Compound & Symmetry & Method & Volume per atom [Å^3/atom] \\
\hline
orthorhombic Al$_{4}$AuAg$_{3}$O$_{8}$ & Imm2 & SevenNet-l3i5 (machine-learned potential) & 11.5 \\
monoclinic AuAg$_{3}$Ca$_{2}$Ge$_{2}$S$_{8}$ & P2 & PET-OMAD-S (machine-learned potential) & 21.2 \\
tetragonal NiCoFe$_{3}$ & P4mm & GGA-PBEsol & 10.7 \\
orthorhombic GeSe$_{2}$ (germanium diselenide) & Fdd2 & PET-OMat-S+D3(BJ) (machine-learned potential) & 29.0 \\